DFT results

- monoclinic Dy5SiS5 (#8), (10-1) facet: DFT-r2SCAN (remark: on the second side of (10−1), N next to Dy, H to Dy and Si) energy barrier for NH3 dissociation from the molecularly adsorbed state (r²SCAN) 0.94 eV, transition-state (TS) energy for NH3 splitting at the r2SCAN level -0.126 eV, r2SCAN dissociative adsorption energy of NH3 (adjacent fragments) -0.75 eV